Calculated properties

PBE+U gives LiFeF$_4$ [P$\bar{4}$2$_1$m] a V/N of 11 Å³/atom. r²SCAN predicts that NaLi$_2$NbO$_4$ [P2$_1$/m] has a calculated density of 3.16 g/cm^3, an energy relative to competing phases of 41 meV/atom and an E$_{coh}$ of 5.28 eV per atom.